Computed values

formula; space group; system; functional; remark; result
Zn2Ge3O8; C2/m; -; DFT (PBEsol); -; "frequency of the lowest Γ-point optical mode (negative values denote imaginary frequencies) 129.4 1/cm; orientationally averaged electronic relative permittivity ε_r,∞ 4.062; n_∞ (orientational average) 2.015"
La4Pd3Rh; P-1; P1 order with 25% unlike pairs; hybrid DFT (HSE06); doubtful: it includes the strain energy of another functional's geometry; energy per atom referenced to the Cm atomic arrangement -4.713 meV per atom
Ti4CoCu8Al3; No. 123; (001) in-plane biaxial strain of -1.6%; DFT (r2SCAN); -; net magnetic moment μ 0.3 μ_B/atom
Ga2AlB2As5; No. 1; -; DFT (PBEsol); -; atomic volume 19 Å³ per atom
PbLaAgSe3; No. 11; in the unit cell of BaLaAgSe3; DFT (r2SCAN); -; median optical excitation energy 3.948 eV
Na2PbSiSe4; No. 121; -; DFT (PBEsol); -; atomic volume 31 Å³ per atom
LiHg2GaTe4; No. 121; -; hybrid DFT (HSE06); -; calculated bandgap energy 1.2 eV
Zr3Co3Zn2Hg; No. 38; ordering with Pm symmetry, 50% of pairs unlike; hybrid DFT (HSE06); doubtful: it includes the strain energy of another functional's geometry; relative energy vs. the Amm2 ordering with 33% heteroatomic pairs -53.72 meV per atom
BaMgAu; No. 189; ε = +3% along [11-20], all other strain components zero; DFT (r2SCAN); -; "strain energy per atom -0.383 meV per atom; longitudinal stress in uniaxial tension (+) or compression (−) 0.456 GPa"
AgIn8; I4/mmm; at 2 GPa; SCAN+rVV10; -; atomic volume 23 Å³ per atom
C4H12F4O2S2Sn2; No. 2; 4.5 GPa; HSE06+D3(BJ); -; calculated bandgap energy 4.9 eV
Mg3Pd4Ga2; P-3m1; -2.4% biaxial strain in the (0001) plane; MACE-MPA-0 (machine-learned potential); -; atomic volume 15 Å³ per atom